Computed values

Compound; Space group; System; Theory; Remark; Formation energy [eV]
willemite-II N4Si3; -; neutral N monovacancy (V_N), 28-atom cell, Si-rich; PET-OMat-S (machine-learned potential); -; 2.68
KFeSe2; C2; neutral Fe vacancy, 32-atom cell, from the pure elements; DFT (r2SCAN); -; 3.20
ordered TiSi0.75Ge0.25; Fmmm, orthorhombic; neutral Ti monovacancy (V_Ti) (site 2 of 2), 32-atom cell, from the pure elements; DFT-PBE; -; 1.54
InGaBAs3; P3m1; neutral In vacancy, 24-atom cell, from the pure elements; DFT-PBEsol; -; 1.30
ordered NaGa0.5Al0.5O2; Pc, monoclinic; neutral antisite Al on the Ga sublattice (Al_Ga), 32-atom cell, from the pure elements; SevenNet-l3i5 (machine-learned potential); -; -2.88
ordered GaSe0.75S0.25; P3m1, trigonal; neutral interstitial H atom (H_i), 32-atom cell, from the pure elements; PET-MAD-S 1.6+D3(BJ) (machine-learned potential); -; 1.02
ordered Hf0.75Zr0.25O2; I-42m, tetragonal; neutral O monovacancy (V_O) (4-fold site), 24-atom cell, from the pure elements; DFT-PBE; doubtful: it includes the strain energy of another functional's geometry; 5.95
ordered Mg0.125Zn0.875O; Pm, monoclinic; neutral O monovacancy (V_O) (site 3 of 8), 32-atom cell, from the pure elements; PBE+D4; doubtful: it includes the strain energy of another functional's geometry; 4.07
InFeO3; P63/mmc; neutral Fe-on-In antisite, 30-atom cell, from the pure elements; DFT (LDA); -; 1.05
Al2PAs; P-4m2; neutral O interstitial, 32-atom cell, from the pure elements; MACE-MPA-0 (machine-learned potential); doubtful; -2.19
Na6O2BrCl; Fm-3m; neutral Br vacancy, 40-atom cell, from the pure elements; DFT-PBEsol; doubtful; 4.06
C3Ti2Zr; P-3m1, trigonal; neutral C monovacancy (V_C) (next to 6 Ti), 24-atom cell, from the pure elements; r2SCAN+SOC; doubtful: it includes the strain energy of another functional's geometry; 1.22
Ag; C2/m; neutral Ag vacancy (site 2 of 2), 27-atom cell, from the pure elements; PET-OMAD-S (machine-learned potential); -; 0.99
C49 HfSi2; -; neutral interstitial O atom (O_i), 30-atom cell, Hf-rich; MACE-MPA-0 (machine-learned potential); -; -1.28
BiSbSeTe2; -; neutral Te monovacancy (V_Te) (site 3 of 4) in a sheet, 20-atom cell, from the pure elements; SevenNet-l3i5 (machine-learned potential); -; 1.10
C3NbTaTi; P3m1, trigonal; neutral Ti monovacancy (V_Ti), 24-atom cell, from the pure elements; PET-OMat-S (machine-learned potential); -; 6.00